r2SCAN on r2SCAN+rVV10 geometries gives a freestanding (101)-oriented tetragonal Hf0.5Zr0.5O2 (P42/nmc) thin film with a thickness of 6 cation layers (indexed on a 3.6 × 3.6 × 5.2 Å cell, Hf and Zr in alternate planes, with 2 H2O taken up on each face, doped with 1 Ge for Hf per 45 Å² cell, dopants in the middle layers) (remark: not checked against measurements) an energy to incorporate germanium from rutile-structured GeO2 while expelling monoclinic HfO2 of 0.235 eV per Ge.